## Y₃Cu₂In₃ (P31m), In_Cu⁰ defect, 24-atom supercell, referenced to the pure elements
DFT-HSE06 results
remark: doubtful: it includes the strain energy of another functional's geometry
formation energy: 0.05 eV

## tetragonal aluminum (I4/mmm), substitutional Bi, sublattice concentration 1/36
rVV10 results
mean density of states in a window of roughly ±0.4 eV centred on E_F: 0.406 states/eV per atom

## Cd2OS (Cmc21), (110) surface, 3.5 Å film
AM05 results
ionization potential: 5.68 eV

## LuScO₃ (P6₃/mmc), La_Sc defect, substituted fraction x = 1/6
optB88-vdW results
remark: doubtful: it includes the strain energy of another functional's geometry
substitution energy E_sub: 1.57 eV

## Sr2Ti2As2OF2 (I4/mmm), Mn substituting for Ti, 12.5% Mn
DFT-PBEsol results
mean density of states in a window of roughly ±0.4 eV centred on E_F: 0.366 states/eV per atom
spin polarization P close to the Fermi level: -2.62 %
total spin moment m_s of the cell: 1.437 μ_B
highest spin moment of any atom: 2.459 μ_B

## NbSe₂IBr (P1̄), free-standing 2D crystal, 4 monolayers
rVV10 results
ionization potential: 5.19 eV

## MnFePt₂Ni₄ (Pmm2), Pt_Ni⁰ defect (site 1 of 4), 32-atom supercell, referenced to the pure elements
DFT-r2SCAN results
formation energy: -0.04 eV

## CdZnSeTe (Cc)
DFT-HSE06 results
a-axis length: 8.703 Å
b: 8.703 Å
c-axis length: 7.441 Å
mass density: 5.539 g/cm3
nearest-neighbor distance averaged over all atoms: 2.576 Å
lattice angle β of the conventional cell: 125.1 deg

## In₃Sn (Pm3̄m), (111) surface plane, film thickness 5.4 Å
DFT-r2SCAN results
nearest-neighbor distance averaged over all atoms: 3.246 Å
distance between the top and bottom atomic planes of the slab: 2.970 Å
minimum interatomic distance: 3.210 Å

## KClF₂ (R3̄m), (112̄0) surface plane, film thickness 6.5 Å
DFT-r2SCAN results
calculated E_g^dir: 3.617 eV

## Hf₃Rh₂PdGaAl₂ (Amm2), (010) surface plane, film thickness 12.4 Å
TASK results
vacuum work function: 3.83 eV

## Ca₅PdGa₂ (Fmmm), In_Ga defect, substituted fraction x = 1/8
DFT-r2SCAN results
remark: doubtful: it includes the strain energy of another functional's geometry
substitution energy E_sub: 0.16 eV

## TaWSi₄ (P4/mmm)
DFT (LDA) results
remark: doubtful: it includes the strain energy of another functional's geometry
formation energy from the elements: -0.46 eV per atom

## Ba₂PdCuN (P4/mmm), Cl_N defect, substituted fraction x = 1/6
r2SCAN+SOC results
mean density of states in a window of roughly ±0.4 eV centred on E_F: 0.265 states/eV per atom

## SrPdSb (P6₃/mmc), Bᵢ⁰ defect, cell size N_atoms = 24
SCAN+rVV10 results
remark: doubtful
mean density of states in a window of roughly ±0.4 eV centred on E_F: 0.313 states/eV per atom

## CaLaRh₂Sn₄ (P1̄)
r2SCAN+D3(BJ) results
mean density of states in a window of roughly ±0.4 eV centred on E_F: 0.384 states/eV per atom